- (111) face of bare copper, ordered monolayer of the thiol C11H24OS (R-SH → RS* + ½ H2, R = 11-hydroxyundecyl), Γ = 5.21 molecules nm⁻², 2/cell: optB88-vdW on rev-vdW-DF2 geometries (remark: this kind of calculation missed its lab check; without the metal adatoms that real thiolates bind; such changes were mostly too negative; noisy by about 0.05 eV) overlayer-induced change in work function ΔW -0.12 eV